clean Ge(100)-p(2×2) surface with asymmetric dimers, surface Ge atom (bonded to 3 Ge, and to P of the adsorbate; 0.7 Å below the adsorbate-free surface's top heavy atom) beside intact adsorbed PH3, surface concentration Γ = 0.78 nm⁻² by r²SCAN+rVV10 → shortest Ge–Ge bond length 2.47 Å, longest Ge–Ge bond 2.59 Å, distance from surface Ge to the bonded P atom of the adsorbate 2.39 Å